Computed values

formula & symmetry & case & functional & result \\
\hline
MoRu & P-6m2 & W substituting for Mo, 1 in 18 & rev-vdW-DF2 & density of states within about 0.4 eV of the Fermi level 0.943 states/eV per atom \\
Fe$_{2}$Co$_{6}$NiSi$_{3}$ & P$\bar{3}$m1, trigonal & Ge on the Si site (14-fold site), x_Ge = 11.1% & DFT (PBEsol) & density of states within about 0.4 eV of the Fermi level 0.864 states/eV per atom; spin polarisation near the Fermi level -43.28 %; net spin moment of the cell 36.74 μB; largest spin moment on one atom 2.730 μB \\
SnGeTe$_{2}$Se$_{2}$ & - & two-dimensional structure & DFT (PBE) & density of states within about 0.4 eV of the Fermi level 0.450 states/eV per atom \\
bcc cesium & - & - & DFT-LDA & density of states within about 0.4 eV of the Fermi level 1.211 states/eV per atom \\
Sn$_{2}$Si$_{3}$C$_{4}$Ge & Cm, monoclinic & N on the C site (site 4 of 4), 1 in every 12 substituted & DFT-LDA & density of states within about 0.4 eV of the Fermi level 0.155 states/eV per atom \\
pyrite iridium disulfide & - & Sb on the Ir site, x_Sb = 25% & DFT (PBEsol) & density of states within about 0.4 eV of the Fermi level 0.519 states/eV per atom \\
Hf$_{4}$TiN$_{5}$ & R$\bar{3}$m, rhombohedral & neutral missing Hf atom (site 2 of 2), 30 atoms/cell & DFT (PBE) & density of states within about 0.4 eV of the Fermi level 0.254 states/eV per atom \\
NbMoSe4 & P-6m2 & Ta substituting for Mo, 1 in 4 & DFT (PBE) & density of states within about 0.4 eV of the Fermi level 0.502 states/eV per atom \\
Ti3WSi8 & C2 & - & DFT (PBE) & density of states within about 0.4 eV of the Fermi level 0.408 states/eV per atom \\
ZrNb2TaSi8 & C222 & - & r2SCAN+rVV10 & density of states within about 0.4 eV of the Fermi level 0.277 states/eV per atom \\
NaAlGe & P4/nmm & neutral Na vacancy, 24-atom cell & DFT (PBEsol) & density of states within about 0.4 eV of the Fermi level 0.188 states/eV per atom \\
Ti3WAl8 & Amm2 & Zr substituting for Ti (site 2 of 3), 1 in 9 & DFT (PBEsol) & density of states within about 0.4 eV of the Fermi level 0.514 states/eV per atom \\